Simulation summary

PBEsol at r2SCAN's lattice gives N on O's site next to a vacancy of La in hexagonal La2O3 (space group P-3m1) (charge +4, at a 4-fold site of O, C1 symmetry) a mean separation of the defect's nitrogen atom from 3 neighbouring oxygen atoms of 1.259 angstrom.